Simulation summary

At the HSE06 hybrid DFT level, the Mg–O complex (Mg$_{\mathrm{Si}}$–O$_{\mathrm{N}}$) in beta-Si$_{3}$N$_{4}$ (charge 0, spin 1/2, on the N site with 3 Si at a mean 1.74 Å, about C1 symmetry, nucleus: N with 3 Si at 1.74 to 1.77 Å, 2.85 Å from the atom with the most spin) shows a ¹⁴N HFC principal value A$_{ii}$ (lowest in magnitude) of 1.25 MHz, a ¹⁴N A-tensor eigenvalue of intermediate magnitude of 1.26 MHz, a largest-magnitude principal value of the ¹⁴N hyperfine tensor of 16.8 MHz and a part of the ¹⁴N hyperfine constant a$_{iso}$ due to core-electron spin polarization of -5.02 MHz.